First-principles data

At the r²SCAN level, tetragonal Ti<sub>3</sub>Zn<sub>2</sub>Sn [P4/mmm] (cell parameters taken from Ti<sub>3</sub>Zn<sub>2</sub>Ga) shows an average nearest-neighbor distance ⟨d<sub>NN</sub>⟩ of 2.709 angstrom and an average Sn-site bond length (12 nearest neighbors) of 2.895 angstrom.
At the PBEsol level, trigonal AuPbAs [P3m1] (cell parameters taken from AuSbAs) shows an average DOS within approximately ±0.2 eV of the Fermi level of 0.459 states/eV per atom.
According to PBEsol, cubic TaCoSn [F-43m] (cell parameters taken from VCoSn) has a net spin moment of 0.0 μ_B/atom.
At the PBEsol level, Zr4Al5B3 [P-6m2] shows a cell volume per atom of 15 A^3/atom.
At the r²SCAN level, rhombohedral TaW<sub>4</sub> [R-3m] (remark: without LO-TO splitting) shows a top zone-centre optical mode of 203 cm⁻¹.
At the OFR2 level, rhombohedral NbTa<sub>2</sub>C<sub>2</sub> [R-3m] shows an E<sub>form</sub> of -0.7 eV atom⁻¹.
At the PBEsol level, tetragonal Cs<sub>2</sub>MgI<sub>2</sub>Cl<sub>2</sub> [I4/mmm] (uniaxial [100] strain of -1.5%) (remark: without LO-TO splitting) shows a top zone-centre optical mode of 219 cm⁻¹.
At the HSE06 level, MnFeB2 [Amm2] (+4.5% biaxial strain in the (001) plane) shows a cell volume per atom of 9 A^3/atom.
At the EAM (force field) level, CuAl [Pm-3m] (+0.8% biaxial strain in the (001) plane) shows a frequency of the lowest Γ-point optical mode (negative values denote imaginary frequencies) of 382.2 cm⁻¹.
According to LAK, monoclinic SrCa<sub>5</sub>P<sub>3</sub>At<sub>3</sub> [Cm] has a computed bandgap of 2.3 eV.
According to PBEsol, tetragonal AgCuScAlS<sub>4</sub> [I-4] has a static k value of 10.
At the mBEEF level, tetragonal Nb<sub>5</sub>Ru [P4/mmm] (uniaxial [100] strain of +0.8%) shows a computed bandgap of 0.0 eV.